Crystal & Symmetry & System & Theory & Calculated energy band gap [eV] \\
\hline
C₂₆H₁₇F₂NO₄ & P1̄ & under 6 GPa & mBEEF & 2.80 \\